Within optB88-vdW, SiSn in Pm-3m, #221 is found to have a cell volume per atom of 23.0 Å³/atom. ZrSn4S10 in P-3m1 (-0.8% biaxial strain in the (0001) plane) was studied in PBE+D3(BJ), where its cell volume per atom equals 22.1 Å³/atom. Within DFT (PBE), CdMnTe2 (cadmium manganese telluride) in I-42d, #122 (remark: not the ground state) is found to have a cell volume per atom of 34.0 Å³/atom. Within DFT (PBEsol), Zn2Cd2S3Se in P3m1, #156 is found to have a cell volume per atom of 22.7 Å³/atom.